Calculated properties

We ran rev-vdW-DF2 on an ordered monolayer of the thiol C8H18S (R-SH → RS* + ½ H2, R = octyl) on clean platinum (111) surface (remark: not checked against measurements; a small difference, which magnifies errors) and found that its reaction energy per added molecule (on going from 3.75 to 4.28 per nm², negative if favourable) is -1.5 eV and its reaction energy per added molecule (on going from 4.28 to 5.00 per nm², negative if favourable) is -1.2 eV.

We ran DFT (r2SCAN) on Pt on Si's site in 4H-SiC (space group P63mc) (on the hexagonal site of Si, net spin 2 μB at charge 0 and 3 μB at charge -1) (remark: the spin is unsure) and found that its mass-weighted displacement ΔQ between the charge states (0/-1) is 0.66 amu^½ Å and its largest displacement of an atom between the charge states (0/-1) is 0.06 Å.

We ran RPBE//r2SCAN+rVV10 on the reaction F(g) → F(surface) on initially bare NiAl(110), after adsorbing 4.3 F per nm² (0.92 nm² cell) (remark: r2SCAN+rVV10 missed its lab check; a rebuilt layer, which a real surface needn't reach) and found that its mean reaction energy (from zero up to this coverage) is -4.57 eV.

We ran scalar-relativistic CCSD(T) on a single gas-phase pair of neutral V and Pb atoms (lowest electronic state found, relative to the separated-atom limit) (remark: not checked against measurements; lacks spin-orbit coupling, which matters here; less sure, as one determinant describes the pair poorly) and found that its interaction energy (1.6 Å apart) is 16.59 eV.

We ran HSE06-D3//r2SCAN+rVV10 on ZnEt2 adsorbed on aminated monoclinic HfO2(001), with 3.8 bridging NH2 and 3.8 bridging OH per nm² (0.95 intact molecules per nm²) (remark: not checked against measurements; the surface is metastable, as it has a lower form) and found that its adsorption energy (negative if bound) is -1.18 eV.

We ran PBEsol on HSE06 geometries on an N vacancy (charge 0; spin moment 1 μB; 5.1 Å into the amorphous Si3N4 from the interface at the Ga face (0001) of GaN; nearest its centre are Si at 1.4 Å, Si at 2.0 Å and N at 2.6 Å) in a stack of Si3N4 on the polar faces of GaN (remark: atoms' shifts narrowly missed their lab check; one small model of the interface; includes a wider rearrangement of the stack; atoms move off their sites) and found that its initial-state N 1s binding-energy shift caused by the defect (one atom 3.1 Å from the defect's centre, the 4th highest in value of 4 sorts there) is -0.37 eV, its initial-state N 1s binding-energy shift caused by the defect (one atom 3.1 Å from the defect's centre, the 3rd highest in value of 4 sorts there) is -0.18 eV, its initial-state N 1s binding-energy shift caused by the defect (one atom 3.1 Å from the defect's centre, the 2nd highest in value of 4 sorts there) is 0.13 eV, its initial-state N 1s binding-energy shift caused by the defect (one atom 3.1 Å from the defect's centre, the highest in value of 4 sorts there) is 0.20 eV, its initial-state Si 2p binding-energy shift caused by the defect (one atom 3.1 Å from the defect's centre, the lower in value of 2 sorts there) is -0.89 eV and its initial-state Si 2p binding-energy shift caused by the defect (one atom 3.1 Å from the defect's centre, the higher in value of 2 sorts there) is -0.26 eV.

When an O atom (bonded to 2 Ga and 2 Zn; 3.10 Å from the defect) at an O vacancy (charge 0; the missing O was bonded to 2 Ga and 1 Zn; nearest metals Ga at 1.5 Å, Ga at 1.6 Å, Zn at 2.0 Å, Zn at 2.7 Å and Zn at 3.6 Å) in amorphous Ga-Zn-O with Ga:Zn = 1:2 is calculated with LAK on r2SCAN geometries (remark: such values missed their lab check; a learned potential made the glass), the quadrupole coupling C_Q of ¹⁷O is 2.38 MHz.

When the reaction EtI → C2H4* + I* + H* (in which further bonds part too; EtI = iodoethane) on pristine Ru(0001) (cell footprint 1.01 nm²) is calculated with rev-vdW-DF2//r2SCAN+rVV10 (remark: r2SCAN+rVV10 missed its lab check on barriers; a lower path may exist; a structure isn't fully relaxed; its electronic state is in doubt), the activation barrier (from the adsorbed state) is 0.12 eV and the transition-state energy (relative to the separated reactants) is -1.29 eV.

We ran r2SCAN-D4//PBE0-D3(BJ) on the gas-phase reaction Hf(NMe2)(OMe)3 → Hf(NMe2)(OMe)2 + OMe (remark: not checked against measurements) and found that its bond dissociation enthalpy at 298 K is 458.3 kJ/mol.

When a Zn atom (bonded to 4 O at 1.95 to 1.98 Å) in a-InGaZnO (In:Ga:Zn = 1:2:1) (defect-free, melt-quenched sample 1) is calculated with DFT (r2SCAN) (remark: such values missed their lab check; a learned potential made the glass), the quadrupole coupling C_Q of ⁶⁷Zn is -6.0 MHz and the field-gradient asymmetry η is 0.61.

When the reaction SnCl4 → SnCl3* + Cl* on Ge(100)-(2×1), with one H on each dimer atom (1.28 nm² cell) is calculated with rev-vdW-DF2//r2SCAN+rVV10 (remark: r2SCAN+rVV10 missed its lab check on barriers; a lower path may exist), the activation barrier (from the adsorbed state) is 1.22 eV and the transition-state energy (relative to the separated reactants) is 0.85 eV.

We ran PBE0-D3(BJ)//ωB97X-D3(BJ) on the gas-phase ligand-exchange reaction SiCl₄ + Si₂H₆ → SiHCl₃ + SiH₃SiH₂Cl (remark: not checked against measurements) and found that its activation enthalpy at 298 K (from separated reactants, singlet path) is 162.9 kJ/mol.

We ran RPBE//rev-vdW-DF2 on the reaction cyclo[CH2CH2CH2CH2CH2]* → cyclo[CH2CH2CH2CH2CH]* + H* on Si-terminated IrSi(011) (axes b < a < c) (remark: the reactant is unbound in this method, so this means little) and found that its activation barrier from the adsorbed reactant is 1.11 eV.

We ran DFT (r2SCAN) on an O atom (bonded to 2 Ga and 1 Zn; 3.93 Å from the defect) at interstitial H (charge -1; as a hydroxyl; nearest metals Ga at 2.4 Å, Zn at 2.6 Å, Zn at 2.8 Å, In at 2.9 Å and Ga at 3.0 Å) in a-InGaZnO (In:Ga:Zn = 4:2:3) (remark: such values missed their lab check; a learned potential made the glass; metals trap two of the electrons, and in HSE06 such forms are almost never as stable as charge +1) and found that its quadrupole coupling C_Q of ¹⁷O is 4.39 MHz and its field-gradient asymmetry η is 0.89.

We ran PBEsol on r2SCAN+rVV10 geometries on anatase TiO₂:Hf (1 Hf_Ti per 8 f.u.) ((001) film, -2% epitaxial strain, P-4 phase, ideal anatase axes, a ≤ b) (remark: not checked against measurements) and found that its mean Born effective charge of O along a is -3.19 e, its mean Born effective charge of O along b is -3.19 e and its mean Born effective charge of O along c is -2.71 e.

When the reaction SiH(NH₂)₂(SiH₃) + H₂O → SiH(OH)(NH₂)₂ + SiH₄ in aqueous solution (1 M undissociated species in pure water, implicit solvent only) is calculated with LC-ωPBE-D3(BJ)/SMD//B3LYP-D4 (remark: checked against only a few measurements), the Gibbs energy of reaction at 25 °C is -111.6 kJ/mol.